Simulation summary

| compound | symmetry | case | theory | mean nearest-neighbour (NN) spacing [Å] | film thickness measured between the outermost atomic centers [Å] | minimum interatomic distance [Å] |
|---|---|---|---|---|---|---|
| gold copper antimonide (AuCuSb) | Pmm2 | (010)-oriented surface, 6.3-Å-thick slab | GGA-PBEsol | 2.636 | 4.176 | 2.532 |
| fcc Pd | - | (001)-oriented surface, 9.8-Å-thick slab | GGA-PBE | 2.774 | 7.817 | 2.772 |